DFT results

PBEsol predicts that molybdenum disilicide (MoSi2) (P6_222) (C40 type) (remark: treated as a metal, though r2SCAN gives it a small gap) has a lattice constant a of 4.576 Å and a lattice constant c of 6.570 Å.
r2SCAN gives tetragonal (P42/nmc) HfO2 with Y on 6.25% of the cation sites and Mo on 3.12% of the cation sites (stress-free, one quasi-random Hf29Y2MoO64 cell) (remark: not checked against measurements) a shortest edge of the pseudocubic cell of 5.079 Å, a middle edge of the pseudocubic cell of 5.091 Å and a longest edge of the pseudocubic cell of 5.216 Å.
harmonic transition-state theory on r2SCAN+rVV10//rev-vdW-DF2 gives the reaction SiH3CH3* → SiH2CH3* + H* on Si-terminated PtSi(011) (axes b < a < c) precovered with 3.8 CH3 per nm² (1.58 nm² surface supercell) (remark: the same calculation in rev-vdW-DF2 missed its lab check on clean surfaces' barriers) a log10 of the forward rate constant in s⁻¹ (200 °C) of 7.9, a log10 of the forward rate constant in s⁻¹ (300 °C) of 8.5, a log10 of the forward rate constant in s⁻¹ (400 °C) of 9.0, a log10 of the backward rate constant in s⁻¹ (300 °C, per site at unit coverages) of -3.9 and a log10 of the reaction probability per collision from the gas (300 °C, if the layer doesn't block it) of -3.6.
optB88-vdW//rev-vdW-DF2 gives Al(C2H5)3 adsorbed on Al/Sc-terminated Al3Sc(111) precovered with 5.2 C2H5 per nm² (1.16 nm² cell) (remark: the same calculation in rev-vdW-DF2 missed its lab check on clean surfaces; it binds differently on the clean surface) a change in adsorption energy from the clean surface (positive if weaker) of 0.58 eV.
RPBE//r2SCAN+rVV10 gives the ligand transfer F* + TiCl4 → Cl* + TiFCl3, which hands Cl to a top Y atom (originally bonded to 3 O and 3 F) on fluorinated bixbyite Y2O3(111) with 3.1 F/nm² (surface unit cell of 1.94 nm²) (remark: not checked against measurements; the ligand ends on another atom) a reaction energy (from the separated reactants to the separated products) of -0.44 eV.
rev-vdW-DF2 gives the reaction (CH3)2NNH2* → CH3N(CH2)NH2* + H* on Rh(111) precovered with 9.9 F per nm² (1.01 nm² cell) a C-H distance in the transition state (breaking bond) of 1.87 Å, a magnitude of the transition state's imaginary frequency (rigid slab) of 380 cm-1, a net Bader charge on the adsorbate in the transition state of 0.99 e and a zero-point correction to the forward barrier of -0.12 eV.
r2SCAN+rVV10 gives a gain peak (mostly the O-H stretch of OH bonded to Hf) in the infrared difference spectrum (after less before, reacting groups only, field normal to the surface, 20 cm-1 line width) of the step Hf-O-H* + TiCl4 → Hf-O-TiCl3* + HCl (earlier: HfCl4 binds at O-H and loses Cl as HCl, then H2O replaces the grafted group's Cl with OH, releasing HCl (three times)) on hydroxylated (101) face of α-cristobalite SiO2 with 4.9 OH nm⁻² present as single silanols (1.6 nm² supercell) (remark: such values missed their lab check in r2SCAN+rVV10; the product may have lower forms) a harmonic wavenumber of 3860 cm-1.
rev-vdW-DF2//r2SCAN+rVV10 predicts that HNMe2 adsorbed on hydroxylated monoclinic ZrO2(-111), with 2.3 terminal OH, 2.3 bridging OH and 2.3 H2O per nm² (molecular adsorption, coverage 0.75 nm⁻²) (remark: not checked against measurements) has an adsorption energy (negative if bound) of -1.10 eV.
rev-vdW-DF2 predicts that the reaction Ir(C2H4)2(acac)* → Ir(C2H4)(acac)* + C2H4* on Ir(211) precovered with 1.6 acac per nm² (1.82 nm² cell, acac: acetylacetonate) (remark: this method missed its lab check on clean surfaces' barriers; the layer has a lower arrangement that the search missed; the barrier may be too high, as the path starts above the reactants' lowest state; the layer rearranges into a higher form than its reference, and a lower one may exist; the search may have missed a lower arrangement of the layer; DFT didn't follow the whole path; the clean surface's value is doubtful) has an energy of the transition state less that on the clean surface, both relative to the gas of 1.28 eV.
PBEsol on r2SCAN geometries predicts that K diffusion via vacancies in niobium carbide (NbC) (Fm-3m) (replacing niobium, with a niobium-site vacancy as its partner) (remark: the same calculation in r2SCAN missed its lab check; the ideal crystal is unstable in this method; may not be converged with the cell's size; an upper bound) has an activation energy of diffusion at a fixed vacancy concentration of 3.39 eV.
PBEsol on rescaled r2SCAN geometries gives N trapped at a vacancy of Ni in NiSi2 (Fm-3m) (N next to 3 Si, including the vacancy's formation, N taken from NH3 with release of H2, removed Ni referred to the pure element) (remark: not checked against measurements) a solution energy (without zero-point energy) of 3.84 eV and a solution energy (with zero-point energy from r2SCAN) of 3.44 eV.
HSE06 on r2SCAN geometries predicts that an O atom (bonded to 3 Ga; 2.63 Å from the defect) at an O vacancy holding one H (charge +1; as H on metal; the missing O was bonded to 3 Ga; nearest metals Ga at 1.8 Å, Ga at 2.1 Å, Ga at 2.9 Å, Ga at 3.1 Å and Ga at 3.7 Å) in amorphous Ga-Zn oxide (Ga:Zn = 5:1) (remark: such values missed their lab check; a learned potential made the glass; includes a lasting rearrangement of the glass) has a quadrupole coupling C_Q of ¹⁷O of 5.89 MHz.